DFT results

According to DFT (LDA), SnInAg in Ima2 (remark: doubtful: it includes the strain energy of another functional's geometry) has a formation energy of 0.0 eV/atom. According to DFT (r2SCAN), BaRuCoAs2 in I-4m2 has a formation energy of -0.7 eV/atom.